DFT results

Calculations on the (110) surface plane of GeSiO₄ (space group C222₁) (10.2 Å thick layer) with DFT-LDA yield a VBM depth below vacuum of 8.67 eV.

Calculations on the (11-20) surface of BaHgO2 (space group R-3m) (8.4 Å film) with DFT (PBE) yield a surface formation energy of 0.35 J/m^2.

Calculations on Au(Cd) (site 1 of 2) in CdZnS₂ (space group P3m1) (25% Au-doped) with DFT (PBEsol) yield a lattice parameter along the a axis of 3.917 Å, a c-axis length of 12.97 Å, an average distance from the dopant site to its 4 nearest neighbors of 2.414 Å and an atomic volume change ΔΩ/Ω0 of -1.752 %.

Calculations on the (100) surface plane of Pt₃In₅Ga (space group I-4m2) (6.8 Å thick layer) with DFT (PBE) yield a WF of 4.30 eV.

With r2SCAN meta-GGA, we obtain for v(Mg)⁰ in MgZnO₂ (space group I4₁/amd) (32-atom cell, μi = μi(pure element)) a formation energy of 7.79 eV.

With DFT (PBE), we obtain for Tl substituting for Cd in a sheet of CdI2 (1 in 12) an electron affinity χ of 5.74 eV.

Calculations on the (11-20) surface plane of In₃PSb₂ (space group P3m1) (4.5 Å thick layer) with PBE+D3 (remark: doubtful: it includes the strain energy of another functional's geometry) yield a surface formation energy of 0.43 J/m^2.

Calculations on a 2D sheet of iron(III) chloride with DFT (PBE) yield a lattice parameter along the a axis of 6.194 Å and a thickness t measured between outermost atomic centres of 2.724 Å.